r2SCAN meta-GGA predicts that AgHf (P21/m, no. 11) (constrained to the HfPd lattice) has a mean nearest-neighbour distance of 2.705 Å and an average distance from the Ag site to its 9 nearest neighbors of 2.821 Å.